Computed values

Crystal & Symmetry & System & Functional & Mean atomic volume [Å³ per atom] \\
\hline
ZrP2S6 & Fdd2 & -2.4% biaxial strain in the (100) plane & PET-MAD-S 1.6 (machine-learned potential) & 27.3 \\